Ag2GeTeO6 (R3) by DFT-r2SCAN -> net moment 0.00 μB/atom
monoclinic sodium yttrium chloride by DFT-r2SCAN -> net moment 0.00 μB/atom
orthorhombic Y6Ni2Rh (Immm) by DFT-r2SCAN -> net moment 0.00 μB/atom
triclinic copper(II) metavanadate (P-1) by HSEsol (remark: the magnetic order is undecided) -> net moment 0.11 μB/atom
Ca3Sn2O7 (Cmc21) by r²SCANh -> net moment 0.00 μB/atom
orthorhombic lanthanum yttriate (Ibca) by DFT-HSE06 -> net moment 0.00 μB/atom
Li3TbBi2 (P-3m1) by DFT-r2SCAN (remark: 4f moments left out) -> net moment 0.00 μB/atom
cubic WFe15 (Pm-3m) by DFT-r2SCAN -> net moment 2.25 μB/atom
hexagonal Ca3SbBO3 (P63/mmc) by DFT-r2SCAN -> net moment 0.00 μB/atom
tetragonal Ti2CuIn (I4/mmm) by DFT-PBEsol -> net moment 0.00 μB/atom
trigonal Li3LaAs2 (P-3m1) by DFT-HSE06 -> net moment 0.00 μB/atom
B2 LuZn by DFT-r2SCAN -> net moment 0.00 μB/atom
TiGeO3 (R-3) by HSE06+D3 -> net moment 0.00 μB/atom
rhombohedral HgAl2O(BO3)2 (R32) by DFT-r2SCAN -> net moment 0.00 μB/atom
orthorhombic ZrFe4Si2 (Pnnm) by DFT-r2SCAN -> net moment 1.33 μB/atom
hexagonal LiMnO4·3H2O (P63mc) by r²SCAN+rVV10 -> net moment 0.00 μB/atom
orthorhombic CaCoC2 (Amm2) by DFT-r2SCAN -> net moment 0.00 μB/atom
Li6PdZn2 (R-3m) by DFT-r2SCAN -> net moment 0.00 μB/atom
cubic Ag3NbS4 (P-43m) by r²SCAN+rVV10 -> net moment 0.00 μB/atom
rhombohedral AlVO3 (R3c) by r²SCAN+U -> net moment 0.40 μB/atom
tetragonal Ti4TaC4 (I4/m) by DFT-r2SCAN -> net moment 0.00 μB/atom
hexagonal calcium zinc oxysulfide (P63mc) by DFT-r2SCAN -> net moment 0.00 μB/atom
ReO3-type aluminum trifluoride by DFT-r2SCAN -> net moment 0.00 μB/atom
rhombohedral arsenic by rev-vdW-DF2 -> net moment 0.00 μB/atom
orthorhombic ZrBe3 (Pmmn) by DFT-r2SCAN -> net moment 0.00 μB/atom
rock-salt boron monophosphide by DFT-r2SCAN -> net moment 0.00 μB/atom
orthorhombic Zr2VN3 (Immm) by DFT-r2SCAN -> net moment 0.00 μB/atom
BaGe3 (I4/mmm) by DFT-r2SCAN -> net moment 0.00 μB/atom
monoclinic SrLaMnSbO6 (Pc) by DFT-HSE06 -> net moment 0.00 μB/atom
orthorhombic Gd2CoSn4 (Amm2) by DFT-r2SCAN (remark: the magnetic order is undecided) -> net moment 0.00 μB/atom
LiZnPS4 (I-4) by DFT-r2SCAN -> net moment 0.00 μB/atom
Zr2CuAs (P21/m) by DFT-r2SCAN -> net moment 0.00 μB/atom